{"formula": "clean m-HfO₂(001)", "case": "N atom (bonded to 3 H, and to Hf of the surface; donating an H bond to O) of intact adsorbed NH3, 0.95 nm⁻² coverage", "xc": "PBEsol ΔSCF on r²SCAN+rVV10 geometries", "remark": "not checked against measurements; the surface is metastable, as it has a lower form", "N 1s BE shift from N with 3 bonded H neighbors in NH₃ vapor [eV]": 0.41}